Simulation summary

Crystal  Space group  Case  Functional  Calculated band gap [eV]
AlBaGaSe4  Ama2  -  DD-RSH-CAM  4.09
Ca2Ga2O5  Fmmm  -  LAK  3.30
BaN8OSi6  Imm2  at 6 GPa  r2SCAN  4.85
AsAuSi  R3m  -  LDA  0.62
Mo4W5  P-3m1  -  HSE06  0.00
Ti2PdPtGe2  P-4m2  -  PBEsol  0.80
ZnMoN2  P63mc  -  AM05  0.00
BiLaO2Se  I4mm  on the lattice of LaBiO2Te  B3PW91  2.09
LaTaTe4  Cmc21  -  HSE06  0.00
In8PbSn  C2/m  -1.6% biaxial strain in the (010) plane  HSE12s  0.00
GaIn2N4Sc  C2/m  +3% biaxial strain in the (010) plane  DD-RSH-CAM  1.50
K3TeF  Pm-3m  -  PBEsol  2.45